compound; case; method; remark; absolute IR intensity A per cell (E ∥ surface, both directions summed) [km/mol]
clean Si(001)-2×1; band of the symmetric N-H stretch of NH2 bonded to Si (one mode per cell) at the reacting site after the step NH3(g) → NH2* + H* (at the two atoms of one dimer (bare Si and bare Si)), 2.4 nm² cell; GGA-PBEsol; "not checked against measurements; the product may have lower forms; rough, from few k-points"; 8.5
OH-terminated α-cristobalite SiO2(101) with 4.9 single Si-OH groups per nm²; "band of the rock of CH3 bonded to N (the 3rd highest in wavenumber of 5 such; 2 modes per cell) at the reacting site after the step O-H* + SiMe2(NMe2)2 → O-SiMe(NMe2)2* + CH4, cell area 1.6 nm²"; GGA-PBEsol; "not checked against measurements; the product may have lower forms; rough, from few k-points"; 18